DFT results

Task: estimate the HSE06 result for BrCl4InK4 in Cm.
Answer: K4InBr5–K4InCl5 mixing energy (I4/m endmembers as reference) 3.683 meV/atom